Computed values

Calculations on the silver selenide Ag₂Se (Fm3̄m, No. 225) (biaxially strained by -1.2% in the (001) plane) with PBEsol yield an energy relative to the unstrained structure of 0.213 meV atom⁻¹ and an avg. in-plane stress (+ = tension) of -0.182 GPa.

Calculations on B2 ScRu (Pm-3m) (+3% biaxial strain in the (111) plane, other dimensions held) with PET-OMAD-S (machine-learned potential) yield an energy relative to the unstrained structure of 25.46 meV atom⁻¹ and an avg. in-plane stress (+ = tension) of 8.056 GPa.

With MACE-MPA-0 (machine-learned potential), we obtain for the manganese cobalt tin oxide MnCoSn₂O₆ (R3, No. 146) ((0001) plane strained biaxially by -3.6%, remaining dimensions unchanged) an energy relative to the unstrained structure of 41.34 meV atom⁻¹ and an avg. in-plane stress (+ = tension) of -16.20 GPa.

Calculations on Sb₂Te₃ (Pnma, No. 62) (biaxially strained by +3% in the (100) plane) with LDA yield an energy relative to the unstrained structure of 10.25 meV atom⁻¹ and an avg. in-plane stress (+ = tension) of 1.634 GPa.